[RPBE] individual magnesium atom on otherwise adsorbate-free W₂N(001) with a tetragonal β-Mo₂N-type lattice, prior to any reaction with the substrate (remark: the same calculation in r2SCAN+rVV10 missed its lab check; the surface is metastable, as it has a lower form): binding energy against the free atom (positive if bound) = 1.43 eV
[rev-vdW-DF2//r2SCAN+rVV10] (10-14) surface of NiCl₂ with one extra NiCl₂ unit, reaction Ni(NMe3)* + NMe3(g) → Ni(NMe3)2* at the added Ni atom (originally bonded to 4 Cl), 1.44 nm² surface cell (remark: not checked against measurements): reaction energy of the ligand's uptake = -0.71 eV
[LAK with a full core hole on r2SCAN geometries] non-crystalline In-Zn oxide of metal composition In:Zn = 1:5, O atom (neighbours Zn at 1.91 Å (which has 4 O), Zn at 1.96 Å (3 O), Zn at 2.03 Å (4 O), In at 2.16 Å (5 O); 2.51 Å from the defect) at an O vacancy (charge 0; the missing O was bonded to 1 In and 3 Zn; nearest metals Zn at 1.7 Å, Zn at 1.7 Å, Zn at 1.7 Å, In at 2.5 Å and In at 3.4 Å) (remark: such values missed their lab check; a learned potential made the glass): shift of the onset of the O K-edge absorption (relative to the same atom without the defect) = -0.41 eV, shift of the centroid of the O K-edge absorption (relative to the same atom without the defect) = -0.17 eV
[PBEsol] ZrO₂ (polar orthorhombic Pca2₁) doped with In on 6.25% of the cation sublattice and charge-balanced by vacancies on 1.56% of O sites, (111) film with εxx = εyy = -2% in the film plane, one Zr₃₀In₂O₆₃ SQS supercell, homogeneous reversal via space group Pbcm, O atoms traversing the cation planes (remark: not checked against measurements): switching barrier = 131.8 meV per formula unit, energy of the reversed state relative to the start, with the dopants left in place = 8.0 meV per formula unit, spontaneous polarization (half the charge switched along c) = 66.2 μC/cm²
[PBE0-D3(BJ)/SMD//B3LYP-D4] the aqueous cleavage of the Si-O bond of Si(OSiH3)2(OCH3)-OSiH3 (a cluster model of SiO2) by H3PO4, 3 further explicit waters, etchant at 1 mol/L, associative path (remark: this method missed its lab check; the change with temperature is unreliable; a lower path may exist): log10 of the Eyring rate per bond in s⁻¹ (80 °C, 1 mol/L of etchant) = -0.1, log10 of the Eyring rate per bond in s⁻¹ (160 °C, 1 mol/L of etchant) = 0.3
[RPBE on r2SCAN geometries] IrSi (Pnma), Ag in solid solution, rich limits from the elemental reference phases or the onset of spontaneous vacancy formation, neglecting secondary compound phases (remark: the same calculation in r2SCAN missed its lab check): equilibrium activation energy of diffusion by Si vacancies, from its most stable site (Ir-rich) = 3.07 eV, equilibrium activation energy of diffusion by Si vacancies, from its most stable site (Si-rich) = 7.05 eV
[r2SCAN+rVV10 on rescaled rev-vdW-DF2 geometries] Ag substituted for one N atom 4.3 Å below the TiN(100) surface (remark: the same calculation in rev-vdW-DF2 missed its lab check on pure metals): substitution energy (Ag taken from solid Ag, N returned to gaseous NH3 minus 3/2 H2) = 8.59 eV
[r²SCAN] HfO₄Zr (Pc), Sc-Ti pair (Sc_Hf–Ti_Hf), ferroelectric orthorhombic phase with alternating (001) planes of Hf and Zr, q = -1 (remark: such values missed their lab check): initial-state O 1s binding-energy shift from the perfect crystal (one atom 0.9 Å from the defect's centre) = 0.17 eV, initial-state O 1s binding-energy shift from the perfect crystal (one atom 2.1 Å from the defect's centre) = -0.30 eV, initial-state O 1s binding-energy shift from the perfect crystal (one atom 2.4 Å from the defect's centre) = -0.36 eV, initial-state O 1s binding-energy shift from the perfect crystal (one atom 2.5 Å from the defect's centre) = 0.06 eV, initial-state O 1s binding-energy shift from the perfect crystal (one atom 2.6 Å from the defect's centre) = -0.13 eV, initial-state O 1s binding-energy shift from the perfect crystal (one atom 2.8 Å from the defect's centre) = -0.40 eV